First-principles data

PET-OMat-S (machine-learned potential) gives Fe<sub>4</sub>Co<sub>3</sub>Ni (Pmmm) a compression modulus of 169 GPa.
PBEsol predicts that LiCo3C (Pm-3m) has a compression modulus of 203 GPa.
HSE06 gives Pd5Au (P4/mmm) a compression modulus of 170 GPa.
SevenNet-0 (machine-learned potential) gives NbRu<sub>2</sub>Fe (P4/mmm) a compression modulus of 192 GPa.
SOGGA predicts that HfSe (P6<sub>3</sub>/mmc) has a compression modulus of 145 GPa.
PET-OMAD-S (machine-learned potential) gives PdAgSn<sub>4</sub> (P4/mmm) a compression modulus of 70 GPa.
PET-OMat-S (machine-learned potential) predicts that FePd<sub>2</sub>Ni<sub>6</sub> (C2/m) has a compression modulus of 165 GPa.
r2SCAN predicts that TiNbCo<sub>6</sub> (Fm-3m) has a compression modulus of 247 GPa.
PET-MAD-S 1.6 (machine-learned potential) gives Ir4In3Pb3 (P2/m) a compression modulus of 107 GPa.
r2SCAN gives Hf<sub>2</sub>MnIr<sub>2</sub>NiAl<sub>2</sub> (P-4m2) (lattice fixed to that of Ti<sub>2</sub>MnIr<sub>2</sub>NiAl<sub>2</sub>) a compression modulus of 306 GPa.
PET-OMat-S (machine-learned potential) predicts that Co<sub>3</sub>Zn<sub>2</sub>Ga (P-3m1) has a compression modulus of 165 GPa.
PBEsol predicts that Hg<sub>4</sub>S<sub>2</sub>SeTe (P-4m2) has a compression modulus of 52 GPa.
HSE06 predicts that Al<sub>5</sub>PtNi<sub>2</sub> (I4/mmm) has a compression modulus of 156 GPa.
rVV10 gives CaInI3 (P21/m) a compression modulus of 17 GPa.
PBEsol gives Ag<sub>3</sub>Cu (Pmmn) a compression modulus of 126 GPa.
MACE-MPA-0 (machine-learned potential) gives Ba<sub>4</sub>Ga<sub>3</sub>Si (Pmm2) a compression modulus of 22 GPa.
PET-OMat-S (machine-learned potential) predicts that Co<sub>2</sub>Ni<sub>2</sub>SnGe (Pmc2<sub>1</sub>) has a compression modulus of 160 GPa.
r2SCAN predicts that LaMnNP (P4/nmm) (remark: doubtful) has a compression modulus of 160 GPa.
HSE06 predicts that Nb5Mo (P-3m1) has a compression modulus of 196 GPa.
PET-OMat-S+D3(BJ) (machine-learned potential) predicts that Ba2UAg2S5 (C2/m) has a compression modulus of 51 GPa.
PET-MAD-S 1.6 (machine-learned potential) predicts that MgZrCd (P4/nmm) (remark: doubtful: it relaxed to a cell whose proportions differ from the given one's by over 8%) has a compression modulus of 60 GPa.
PET-OMat-S (machine-learned potential) gives Cu<sub>5</sub>SnSi (P4/mmm) a compression modulus of 112 GPa.
r2SCAN gives V7Ir (I4/mmm) a compression modulus of 225 GPa.
EAM (force field) gives Mo<sub>2</sub>W<sub>5</sub> (R-3m) a compression modulus of 294 GPa.
PET-OMat-S (machine-learned potential) gives Mo<sub>2</sub>Ti<sub>3</sub>Hf<sub>2</sub>N<sub>7</sub> (R3m) a compression modulus of 266 GPa.
BEEF-vdW predicts that MgSn<sub>3</sub>C<sub>4</sub>N<sub>8</sub> (R-3m) has a compression modulus of 63 GPa.
EAM (force field) predicts that CoNi<sub>3</sub> (I4/mmm) has a compression modulus of 180 GPa.
r2SCAN predicts that Ba<sub>2</sub>SnOS<sub>3</sub> (Immm) has a compression modulus of 63 GPa.
MACE-MPA-0 (machine-learned potential) gives Ta<sub>4</sub>RhAl (I422) a compression modulus of 229 GPa.
SevenNet-0 (machine-learned potential) predicts that FeCo2Pd5 (Cmmm) has a compression modulus of 159 GPa.
PBEsol gives SrAg3 (Pmmn) a compression modulus of 41 GPa.
MACE-MPA-0 (machine-learned potential) gives Ta<sub>5</sub>TiGa<sub>2</sub>C<sub>2</sub> (Amm2) a compression modulus of 206 GPa.